First-principles data

1. wurtzite GaP (P63mc): PW91 elastic stiffness coefficient c33 174.8 GPa, elastic stiffness coefficient c44 42.14 GPa
2. BInNSb (P3m1): LDA elastic stiffness coefficient c33 248.9 GPa, elastic stiffness coefficient c44 32.29 GPa, ν_VRH 0.287, aggregate compressional wave velocity V_P 5.139 km s⁻¹, transverse elastic wave velocity in the polycrystal 2.809 km s⁻¹, elastic Debye temperature θ_D 364.5 K
3. LiAgCl2 (P3m1): PBE elastic stiffness coefficient c33 44.55 GPa, elastic stiffness coefficient c44 5.54 GPa
4. N8Si5Ti (I-4): GFN1-xTB (tight binding) elastic stiffness coefficient c33 274.9 GPa, elastic stiffness coefficient c44 101.8 GPa, ν_VRH 0.322
5. ordered In0.5Sc0.5N (R3m): PBEsol elastic stiffness coefficient c33 228.1 GPa, elastic stiffness coefficient c44 35.13 GPa, ν_VRH 0.354, aggregate compressional wave velocity V_P 6.211 km s⁻¹, transverse elastic wave velocity in the polycrystal 2.955 km s⁻¹, elastic Debye temperature θ_D 402.7 K
6. wurtzite CdTe (P63mc), started as wurtzite: r2SCAN elastic stiffness coefficient c33 70.57 GPa, elastic stiffness coefficient c44 11.40 GPa, ν_VRH 0.349, aggregate compressional wave velocity V_P 3.220 km s⁻¹, transverse elastic wave velocity in the polycrystal 1.550 km s⁻¹, elastic Debye temperature θ_D 158.2 K [observed: CdTe (F-43m): Poisson's ratio 0.4, longitudinal speed of sound 3.08 km/s; CdTe (sphalerite, F-43m): Debye temperature 163 K (0 K); CdTe (zincblende, F-43m): transverse speed of sound 1.7 km/s (300 K)]
7. AsNaZn (P4/nmm): PBEsol elastic stiffness coefficient c33 67.89 GPa, elastic stiffness coefficient c44 21.52 GPa, ν_VRH 0.267, aggregate compressional wave velocity V_P 4.046 km s⁻¹, transverse elastic wave velocity in the polycrystal 2.282 km s⁻¹, elastic Debye temperature θ_D 278.6 K
8. ScGaAl2O6 (R3): PBE elastic stiffness coefficient c33 325.3 GPa, elastic stiffness coefficient c44 87.06 GPa, ν_VRH 0.288, aggregate compressional wave velocity V_P 8.585 km s⁻¹, transverse elastic wave velocity in the polycrystal 4.682 km s⁻¹, elastic Debye temperature θ_D 724.7 K
9. Cd6SSe5 (R3): r2SCAN elastic stiffness coefficient c33 83.17 GPa, elastic stiffness coefficient c44 13.16 GPa, ν_VRH 0.368, aggregate compressional wave velocity V_P 3.676 km s⁻¹, transverse elastic wave velocity in the polycrystal 1.677 km s⁻¹, elastic Debye temperature θ_D 184.8 K
10. CdZn2S3 (P3m1): PBEsol elastic stiffness coefficient c33 132.2 GPa, elastic stiffness coefficient c44 22.54 GPa, ν_VRH 0.334, aggregate compressional wave velocity V_P 4.871 km s⁻¹, transverse elastic wave velocity in the polycrystal 2.430 km s⁻¹, elastic Debye temperature θ_D 294.5 K
11. Ni2Si2Y (I4/mmm): PBE elastic stiffness coefficient c33 222.0 GPa, elastic stiffness coefficient c44 86.48 GPa, ν_VRH 0.275, aggregate compressional wave velocity V_P 6.341 km s⁻¹, transverse elastic wave velocity in the polycrystal 3.532 km s⁻¹, elastic Debye temperature θ_D 473.9 K
12. ZnPbCl6 (R-3): PBE elastic stiffness coefficient c33 49.67 GPa, elastic stiffness coefficient c44 15.67 GPa, ν_VRH 0.246, aggregate compressional wave velocity V_P 3.011 km s⁻¹, transverse elastic wave velocity in the polycrystal 1.747 km s⁻¹, elastic Debye temperature θ_D 195.3 K